Compound	Space group	Case	Functional	Remark	Result
cubic cobalt aluminide	Pm-3m	substrate-free layer, 1.87 nm thick, parallel to the (111) plane, 23-atomic-layer slab, Al termination on both surfaces, 300 K, current ∥ [10-1]	RPBE on rescaled PBEsol geometries	not checked against measurements	G_ball/W (ΔEF = -0.2 eV) 11.7 G₀/nm; G_ball/W (ΔEF = -0.1 eV) 11.4 G₀/nm; G_ball/W (ΔEF = +0.1 eV) 11.1 G₀/nm; G_ball/W (ΔEF = +0.2 eV) 10.5 G₀/nm
Mo(110)-(2×1) with 0.5 ML of O in threefold hollow sites	-	surface Mo atom (bonded to 2 O and 10 Mo, and to O of the adsorbate; 1.1 Å below the adsorbate-free surface's top heavy atom) beside intact adsorbed benzaldehyde, coverage 0.89 × 10¹⁴ cm⁻²	r2SCAN on r2SCAN+rVV10 geometries	-	ground-state Bader charge of Mo 0.83 e; Bader charge on Mo in the core-hole state, including the charge of the hole 0.36 e